Crystal & System & Functional & Calculated widest DOS gap near the Fermi level E$_F$ [eV] & Calculated electronic gap between occupied and empty levels [eV] \\
\hline
CaI$_6$Mg$_2$ & 2D form & HSE06 & 4.765 & 4.765 \\